Calculated properties

reaction Pt(MeCp)(CH3)2* → Pt(CH3)2* + (MeCp)* on PtSi(011) by non-spin-polarized r2SCAN+rVV10//rev-vdW-DF2 in VASP (remark: the same calculation in rev-vdW-DF2 missed its lab check; these minima needn't be the lowest) → E_TS − E_min, with min the local minimum just before the transition state 0.352 eV, E_TS − E(local minimum just after the TS) 0.280 eV